Computed values

formula & symmetry & case & functional & remark & result \\
\hline
Si5C3Ge2 & R3m & +2.25% shear strain between [0001] and [1-100] & GFN1-xTB (tight binding) & - & density of states within about 0.2 eV of the Fermi energy 0.189 states/eV per atom \\
orthorhombic Si4 Ta1 Ti2 V1 & Pmmm & - & WC & - & density of states within about 0.2 eV of the Fermi energy 0.547 states/eV per atom \\
hexagonal Au1 Cu1 Se4 V2 & P$\bar{6}$m2 & - & r²SCAN & - & density of states within about 0.2 eV of the Fermi energy 0.507 states/eV per atom \\
MnP-type tungsten phosphide & Pnma & +2.25% biaxial strain parallel to (001) & MS2 & - & density of states within about 0.2 eV of the Fermi energy 0.434 states/eV per atom \\
dhcp aluminum & - & - & DFT-LDA & - & density of states within about 0.2 eV of the Fermi energy 0.414 states/eV per atom \\
CuSnO2 & P4mm & - & r2SCAN+rVV10 & doubtful & density of states within about 0.2 eV of the Fermi energy 0.313 states/eV per atom \\
rhombohedral Br1 Cu1 Mg1 P1 & R3m & - & DFT-LDA & - & density of states within about 0.2 eV of the Fermi energy 0.300 states/eV per atom; Fermi-surface average of v$_F$ 5.571 10⁵ m/s \\
TaAsCl & P-6m2 & - & DFT-LDA & - & density of states within about 0.2 eV of the Fermi energy 0.440 states/eV per atom \\
HfZr2CN2 & Imm2 & +1.8% shear strain between [001] and [100] & GGA-PBE & - & density of states within about 0.2 eV of the Fermi energy 0.284 states/eV per atom; strain energy per atom 2.456 meV/atom; shear stress σ$_s$ 3.591 GPa \\
orthorhombic As1 Nb2 P1 & Imm2 & +2% biaxial strain parallel to (001) & GGA-PBE & doubtful & density of states within about 0.2 eV of the Fermi energy 0.184 states/eV per atom \\
hexagonal Nb1 Se2 Te2 Y1 & P$\bar{6}$m2 & pressure: 8 GPa & LDA (VWN) & - & density of states within about 0.2 eV of the Fermi energy 0.958 states/eV per atom \\
tetragonal C2 In2 Ti3 Zr3 & P4mm & - & LAK & - & density of states within about 0.2 eV of the Fermi energy 0.580 states/eV per atom \\
PdSe & P42/mmc & - & r2SCAN+rVV10 & - & density of states within about 0.2 eV of the Fermi energy 0.277 states/eV per atom; Fermi-surface average of v$_F$ 2.416 10⁵ m/s \\
alpha-Ti & P63/mmc & - & RPBE & - & density of states within about 0.2 eV of the Fermi energy 1.026 states/eV per atom; Fermi-surface average of v$_F$ 2.829 10⁵ m/s \\
hcp elemental silver & - & +0.75% biaxial strain parallel to (11$\bar{2}$0) & r²SCAN & - & density of states within about 0.2 eV of the Fermi energy 0.277 states/eV per atom; Fermi-surface average of v$_F$ 13.85 10⁵ m/s \\
HfTiVN3 & I4mm & +2.4% biaxial strain in the (001) plane, other dimensions held & GGA-PBEsol & - & density of states within about 0.2 eV of the Fermi energy 0.581 states/eV per atom; strain energy per atom 25.41 meV/atom; half-trace of the in-plane stress tensor (compression negative) 16.25 GPa \\